Within rev-vdW-DF2//r²SCAN+rVV10, the ligand transfer F* + SiCl4 → Cl* + SiFCl3, which hands Cl to the added Al atom (originally bonded to 5 F) on α-AlF3(01-12) with a single AlF3 ad-unit (surface area of 1.92 nm² per cell) (remark: r2SCAN+rVV10 missed its lab check on barriers; a higher saddle may lie on the way; the barrier may be largely the molecule's release from another site) is found to have an activation barrier (from the adsorbed state) of 1.20 eV, a transition-state energy (relative to the separated reactants) of 0.67 eV and a reverse barrier (from the adsorbed products) of 1.01 eV.
Within LAK on r²SCAN geometries, an O atom (bonded to 1 In and 3 Zn; 2.82 Å from the defect) at interstitial H (charge -1; as H on metal; nearest metals Zn at 1.7 Å, Zn at 1.8 Å, In at 2.2 Å, Zn at 3.3 Å and Zn at 3.3 Å) in a-InZnO (In:Zn = 1:1) (remark: such values missed their lab check; a learned potential made the glass; usually not the lowest form at this charge; includes a lasting rearrangement of the glass) is found to have a quadrupole coupling C_Q of ¹⁷O of 1.72 MHz.